* bare Al(111), surface Al atom (bonded to 8 Al, and to W of the adsorbate; 0.1 Å below the adsorbate-free surface's top heavy atom) beside the adsorbed product of the step WCl4* → WCl3* + Cl* (earlier: WCl5 dissociates at its bond to Cl), coverage 0.91 per nm²: r²SCAN on r²SCAN+rVV10 geometries (remark: the product may have lower forms) Al Bader charge (ground state) 0.94 e, atoms-in-molecules (AIM) charge on Al with the core vacancy present and its charge counted -1.32 e
* As vacancy near the Al2O3/GaAs(001) interface with As termination, 0.7 Å into the GaAs from interface 1, the upper As-terminated (001) face of GaAs against Al2O3, at a site bonded to 2 Al + 2 Ga, Fermi level at the VBM of GaAs, against grey As: HSE06 hybrid DFT (remark: one site in one model; the defect moves or rebonds away from this site; includes a wider rearrangement of the stack; not checked against measurements) defect formation energy in charge state +1 2.97 eV, defect formation energy in charge state 0 2.95 eV
* SiH3SiH2SiH2 adsorbed on Si-terminated tetragonal MoSi2(112) precovered with 14.5 F per nm², 1.24 nm² cell: rev-vdW-DF2 (remark: the surface itself rearranges; the layer rearranges into a higher form than its reference, and a lower one may exist; the layer has a lower arrangement that the search missed; may include a further rebuilding of the surface) shortest Si(adsorbate)–Si(surface) bond length 2.41 angstrom, maximum Si–H bond distance in the adsorbate 1.50 angstrom, longest Si-Si bond length in the adsorbate 2.35 angstrom
* gaseous Ga(tBu)2, name: bis(tert-butyl)gallium: binary-encounter-Bethe (BEB) theory on G0W0 levels//ωB97X-D3(BJ) (remark: not checked against measurements) position of the maximum in the electron ionisation cross-section 70 eV
* hydroxyl-terminated monoclinic HfO2(-111) with 2.3 terminal and 2.3 bridged OH per nm², band of the antisymmetric Ru-C stretch of CH bonded to two C and Ru (one mode per cell) at the reacting site after the step O-H* + RuCp2 → O-Ru(C5H5)* + CpH, 1.3 nm² surface cell: rev-vdW-DF2 (remark: such values missed their lab check in r2SCAN+rVV10; the product may have lower forms; less sure, as it couples to atoms that were held) harmonic normal-mode frequency 396 cm⁻¹
* amorphous organosilicate dielectric (SiCOH) with a CH2 bridge fraction of 0.25 (model composition Si32C16O48H32), reaction Si-C + CH3OH → Si-OCH3 + H-C of one molecule with one Si-C bond, for one 1.84 Å Si–C bond selected for low product energy, attacked Si coordinated by 3 O and 1 C, leaving C by 2 H and 2 Si, at 106°, 111° and 117° to the breaking bond: r²SCAN on r²SCAN+rVV10 geometries (remark: barely checked against measurements; the glass is a bond-switching model; probably about 0.2 eV too low, to judge by coupled cluster on molecules) reaction barrier measured from the free molecule and the empty glass 1.96 eV, energy barrier relative to the most stable pre-reaction complex at the bond 2.32 eV
* amorphous In-Ga-Zn-O (In:Ga:Zn = 2:3:1), O atom (bonded to 2 In and 1 Ga; 3.23 Å from the defect) at an O vacancy holding one H (charge +1; as H on metal; the missing O was bonded to 1 In and 2 Ga; nearest metals Ga at 1.8 Å, In at 1.9 Å, Ga at 2.8 Å, Ga at 3.3 Å and Ga at 3.4 Å): HSE06 on r²SCAN geometries (remark: such values missed their lab check; a learned potential made the glass) ¹⁷O quadrupole coupling constant (C_Q) 5.35 MHz
* acetic acid adsorbed on fluorinated anatase TiO2(001), with 4.7 terminal F per nm², coverage 0.78 per nm², intact: rev-vdW-DF2//r²SCAN+rVV10 (remark: not checked against measurements; the real surface's reconstruction is left out) adsorption energy E_ads (negative = exothermic) -1.18 eV
* amorphous InGaZnO4 (cooled at 270 K/ps), Zn atom (bonded to 3 O; to 5 O without the defect; 2.27 Å from the defect) at an O vacancy with one H 4.0 Å away (charge +1; as H on metal; the missing O was bonded to 1 In and 2 Zn; the metals nearest to the vacant site are Zn at 1.8 Å, In at 2.2 Å, Zn at 2.3 Å, In at 2.8 Å and Ga at 3.1 Å): r2SCAN meta-GGA (remark: such values missed their lab check; a learned potential made the glass; includes a lasting rearrangement of the glass) ⁶⁷Zn NQCC (C_Q) 48.2 MHz, EFG asymmetry parameter η 0.56
* α-cristobalite SiO2(101) with 4.9 NH2 per nm², surface Si atom (bonded to 3 O, and to O of the adsorbate; 1.6 Å below the adsorbate-free surface's top heavy atom) beside reacted CO (turned into CH2NO (with NH2 from the slab, on Si)), coverage 0.61 per nm²: HSE06 ΔSCF on r²SCAN+rVV10 geometries (remark: its lab check passed, but had no case like this; one of several forms of this termination; the surface is metastable, as it has a lower form; other products may be lower) EB(Si 2p3/2) (adsorbate-free surface E_vac = 0, calibrated to one experimental line) 107.34 eV, Si 2p3/2 core-level shift with respect to the substrate line 0.30 eV
* rhombohedral LaAlO3 (space group R-3c), Sb on Al's site, net spin 0 μB at charge +2 and 1 μB at charge +1: HISS + one-dimensional multiphonon theory with HSE06 coupling (remark: one charge is never the lowest (negative U); from an extrapolated curve; other routes probably dominate; such values missed their lab check badly, and real capture can be far faster) electron capture cross-section σn at 300 K via direct multiphonon emission, defect charge q = +2 before capture 7.6e-22 cm²
* the reaction CH2NC* → CH2* + CN* on Si-terminated Mo5Si3(110): rev-vdW-DF2 N–C distance in the transition state, breaking bond 2.04 angstrom, imaginary frequency of the transition state (magnitude, rigid slab) 309 cm⁻¹, q_Bader(ads) at the TS -1.32 e, zero-point energy contribution to the forward activation barrier -0.06 eV
* SiH2Cl2* dissociation to SiHCl2* + H* over Si-precovered, Si-terminated NbSi2(10-12) (13.7 adatoms/nm²), supercell area of 1.53 nm²: harmonic transition-state theory on r²SCAN+rVV10//rev-vdW-DF2 (remark: the same calculation in rev-vdW-DF2 missed its lab check on clean surfaces' barriers; the surface itself rearranges; the layer has a lower arrangement that the search missed) 300 °C reverse rate constant per site at unit coverages, log10(k/s⁻¹) -2.2
* cubic diamond (carbon), substitutional Pd dopant (Pd_C), charge -2, spin 1, about C3v symmetry, nucleus: Pd with 12 C at 1.88 to 2.56 Å, part of the defect and with the most spin: HSE06 hybrid DFT site spin magnetisation (Voronoi-cell integration) 0.645 electrons, local s-channel spin population (PAW-sphere projection) -0.003 electrons, PAW-sphere p spin population of the atom 0.117 electrons, d-orbital spin population in the atom's PAW sphere 0.454 electrons, f-orbital spin population in the atom's PAW sphere 0.002 electrons
* hydroxylated hexagonal La2O3(0001), with 10.0 OH per nm², C atom (in CH3Al; bonded to 3 H and Al) of the adsorbed product of the step O-H* + O-AlMe2* → (O)2AlMe* + CH4 (earlier: AlMe3 monomer binds at O-H and loses Me as CH4), coverage 0.83 per nm²: r²SCAN+rVV10 (remark: one of several forms of this termination; the surface is metastable, as it has a lower form; the product may have lower forms) d_min(C–H) 1.09 angstrom, C-H bond length (max) 1.10 angstrom, bond distance R(C–Al) 1.96 angstrom, height z (z = 0 at the top heavy atom of the adsorbate-free surface) 2.5 angstrom
* an extra W atom in amorphous SiO2 of ordinary density, built by bond switching, charge +2, Fermi level at mid-gap, mean over cells' lowest sites: r²SCAN+rVV10 on r²SCAN geometries (remark: not checked against measurements; the glass is a bond-switching model) insertion energy relative to bulk W 6.84 eV, solution energy referenced to the isolated W atom -1.52 eV